DFT results

According to GW (G₀W₀@HSE06), Bi2InSe4I in C2/m, monoclinic has a theoretical widest gap near the Fermi level of 2.102 eV and a theoretical gap between filled and empty levels of 2.102 eV.
At the HSE06 hybrid DFT level, Mg3Ta2TiOs6 in Cmmm, orthorhombic shows a formation energy of -0.23 eV per atom.
At the SOGGA level, neutral Rh on the In site (Rh_In) in Nb2Rh2InSb in I-42d, tetragonal (24-atom supercell, referenced to the pure elements) (remark: doubtful: it includes the strain energy of another functional's geometry) shows a formation energy of 2.97 eV.
According to HSE06 hybrid DFT, ordered Hf0.25Zr0.75IrNi in Cm, monoclinic has a density of states within about 0.4 eV of the Fermi level of 0.540 states/eV per atom and an energy of mixing from HfIrNi and ZrIrNi in the Cmcm structure of 0.118 meV/atom.
At the PBEsol+D3 level, an Ag-for-Hg substitution (Ag_Hg) in ordered Hg0.25Zn0.75Se in P3m1, trigonal (1 out of 4) (remark: doubtful: the moment doesn't fit the electron count, so bands are partly filled on this k-mesh) shows a net spin moment of the cell of 0.554 μB and a largest spin moment on one atom of 0.068 μB.
According to DD-PBE0, an Au-for-Si substitution (Au_Si) in zinc-blende Si0.5Ge0.5 in F-43m, cubic (doped with 12.5% gold) (remark: doubtful) has a net spin moment of the cell of 0.250 μB and a largest spin moment on one atom of 0.035 μB.
At the optB88-vdW level, the (100) surface of Ti2Nb3Ru5 in C2/m, monoclinic (19.4 Å thick film) shows a work function of 4.18 eV.
According to MACE-MPA-0 (machine-learned potential), a N-for-O substitution (N_O) (6-fold site) in Ca10Bi4O3 in I4/mmm, tetragonal (1 out of 6) has a substitution energy of 2.97 eV.
At the r2SCAN meta-GGA level, the (010) surface of La2NiSb in Pnma, orthorhombic (9.0 Å thick film) shows a work function of 3.05 eV.
According to DFT-LDA, the (010) surface of Cd3S2Te in Fdd2, orthorhombic (6.4 Å thick film) (remark: doubtful: it includes the strain energy of another functional's geometry) has a surface energy of 0.43 J/m².
At the rVV10 level, a sheet of ZrF4 in Ccce (1 layer) shows an electron affinity of 4.49 eV.
According to HSE06 hybrid DFT, a Si-for-O substitution (Si_O) (next to 1 Mg and 2 Mo) in wolframite-type MgMoO4 (1 out of 16) (remark: doubtful: two programs disagree under PBEsol) has a substitution energy of 3.26 eV.
According to HSE06 hybrid DFT, the (110) surface of Rb2KOCl in Cmcm, orthorhombic (7.9 Å thick film) has a surface energy of 0.21 J/m².
According to DFT-LDA, a Cd-for-In substitution (Cd_In) in Ag5In in R32, rhombohedral (1 out of 4) (remark: doubtful: it includes the strain energy of another functional's geometry) has a substitution energy of 0.04 eV.
According to HSE06 hybrid DFT, the (100) surface of ordered Cd0.6Zn0.4S0.6Te0.4 in I-4m2, tetragonal (6.3 Å thick film) has a theoretical smallest direct gap of 1.872 eV.
At the MVS level, a Mg-for-Na substitution (Mg_Na) in NaAgF4 in Fmmm, orthorhombic (1 out of 4) shows a net spin moment of the cell of 1.001 μB and a largest spin moment on one atom of 0.209 μB.